Ni2Cu2AuZn2 [#12]
functional: DFT-r2SCAN
resistivity times mean free path along worst axis: 8.86 ×10⁻¹⁶ Ω m²